{"compound": "amorphous 4:1:1 indium-gallium-zinc oxide", "system": "In atom (bonded to 5 O; 3.80 Å from the defect) at interstitial H (charge -1; as H on metal; nearest metals Zn at 1.8 Å, In at 1.8 Å, In at 2.8 Å, Ga at 2.9 Å and In at 3.0 Å)", "method": "LAK on r2SCAN geometries", "remark": "such values missed their lab check, which had only other elements; a learned potential made the glass; usually not the lowest form at this charge", "C_Q(¹¹⁵In) [MHz]": 314}
{"compound": "amorphous 3:1:2 indium-gallium-zinc oxide", "system": "In atom (bonded to 5 O; 3.09 Å from the defect) at an O vacancy (charge 0; the missing O was bonded to 3 In and 1 Zn; nearest metals Zn at 1.6 Å, In at 1.9 Å, In at 2.5 Å, In at 2.9 Å and In at 3.1 Å)", "method": "r²SCAN", "remark": "such values missed their lab check, which had only other elements; a learned potential made the glass; it may ionize in a larger cell", "C_Q(¹¹⁵In) [MHz]": 285, "electric-field-gradient (EFG) asymmetry η": 0.79}
{"compound": "amorphous In2O3", "system": "In atom (bonded to 5 O at 2.05 to 2.23 Å), defect-free, quenched sample 2", "method": "LAK on r2SCAN geometries", "remark": "such values missed their lab check, which had only other elements; a learned potential made the glass", "C_Q(¹¹⁵In) [MHz]": -140}
{"compound": "amorphous 2:1:3 indium-gallium-zinc oxide", "system": "In atom (bonded to 6 O; 3.94 Å from the defect) at interstitial H (charge -1; as H on metal; nearest metals Zn at 1.6 Å, Zn at 1.9 Å, Zn at 2.8 Å, Zn at 3.0 Å and In at 3.1 Å)", "method": "r²SCAN", "remark": "such values missed their lab check, which had only other elements; a learned potential made the glass; the structure isn't a minimum in HSE06; usually not the lowest form at this charge", "C_Q(¹¹⁵In) [MHz]": 196, "electric-field-gradient (EFG) asymmetry η": 0.79}
{"compound": "non-crystalline InGaZnO4 formed by cooling at 3 kelvin per picosecond", "system": "In atom (bonded to 5 O at 2.08 to 2.24 Å), defect-free, melt-quenched sample 1", "method": "LAK on r2SCAN geometries", "remark": "such values missed their lab check, which had only other elements; a learned potential made the glass", "C_Q(¹¹⁵In) [MHz]": 398}
{"compound": "amorphous 5:1:6 indium-gallium-zinc oxide", "system": "In atom (bonded to 6 O at 2.07 to 2.35 Å), defect-free, melt-quenched sample 2", "method": "HSE06 on r2SCAN geometries", "remark": "such values missed their lab check, which had only other elements; a learned potential made the glass", "C_Q(¹¹⁵In) [MHz]": -228}
{"compound": "amorphous 2:1:1 indium-gallium-zinc oxide", "system": "In atom (bonded to 6 O at 2.09 to 2.35 Å), defect-free, melt-quenched sample 5", "method": "r²SCAN", "remark": "such values missed their lab check, which had only other elements; a learned potential made the glass; the sign means little, as η is near 1", "C_Q(¹¹⁵In) [MHz]": 177, "electric-field-gradient (EFG) asymmetry η": 0.95}
{"compound": "amorphous 1:1:2 indium-gallium-zinc oxide", "system": "In atom (bonded to 6 O; 3.74 Å from the defect) at an O vacancy holding two H (charge 0; as two H on metals; the missing O was bonded to 1 In, 1 Ga and 2 Zn; nearest metals In at 1.9 Å, Zn at 2.4 Å, Zn at 2.4 Å, Ga at 2.7 Å and Zn at 3.4 Å)", "method": "HSE06 on r2SCAN geometries", "remark": "such values missed their lab check, which had only other elements; a learned potential made the glass; includes a lasting rearrangement of the glass", "C_Q(¹¹⁵In) [MHz]": 213}
{"compound": "amorphous In-Zn oxide (In:Zn = 5:1)", "system": "In atom (bonded to 5 O; 3.60 Å from the defect) at an O vacancy holding two H (charge +2; as one H on metal and a hydroxyl; the missing O was bonded to 4 In and 1 Zn; nearest metals Zn at 2.0 Å, In at 2.3 Å, In at 2.6 Å, In at 2.7 Å and In at 2.8 Å)", "method": "LAK on r2SCAN geometries", "remark": "such values missed their lab check, which had only other elements; a learned potential made the glass", "C_Q(¹¹⁵In) [MHz]": -255}